Simulation summary

Crystal & Symmetry & Theory & Remark & Enthalpy of mixing ΔH$_{mix}$ from the Amm2 end members IrWO$_{5}$ and RuWO$_{5}$ [meV per atom] \\
\hline
W$_{2}$IrRuO$_{10}$ & Cm & DFT (r2SCAN) & doubtful: it includes the strain energy of another functional's geometry & -13.84 \\